DFT results

Formula  Space group  Case  Method  Mean nearest-neighbor separation [Å]  Slab thickness d between the centres of the outermost atoms [Å]  Closest atom–atom distance [Å]
B1 yttrium bismuthide  -  (001) facet, thickness t = 15.6 Å  GGA-PBEsol  3.077  12.77  3.018
ZrHfN₂  P6̄m2  (112̄0) facet, thickness t = 9.4 Å  r²SCAN  2.170  7.920  2.062